Q: What does GGA-PBEsol give for Ni2CoMo3Si3 in Imm2, orthorhombic?
A: The Debye temperature derived from elastic moduli is 398.2 K.

Task: estimate the GGA-PBEsol result for SnZrHf2O8 in P-42m, tetragonal.
Answer: Debye temperature derived from elastic moduli 389.8 K

Task: estimate the r²SCAN result for Zn3BeSeTe3 in Cm, monoclinic.
Answer: Debye temperature derived from elastic moduli 259.0 K

Task: estimate the PET-MAD-S 1.6+D3(BJ) (machine-learned potential) result for AgCuLu2Ba2S6 in Amm2, orthorhombic.
Answer: Debye temperature derived from elastic moduli 278.3 K

Q: What does MACE-MPA-0 (machine-learned potential) give for LaY3LuP5 in Cm?
A: The Debye temperature derived from elastic moduli is 382.4 K.

Q: What does MACE-MPA-0 (machine-learned potential) give for Pb7SnRu in P-6, hexagonal?
A: The Debye temperature derived from elastic moduli is 94.30 K.

Q: What does PET-OMat-S (machine-learned potential) give for NiCeSi4 in Cmcm, orthorhombic?
A: The Debye temperature derived from elastic moduli is 384.8 K.

Task: estimate the GGA-PBEsol result for HgCdMg2Te4 in P3m1, trigonal.
Answer: Debye temperature derived from elastic moduli 157.1 K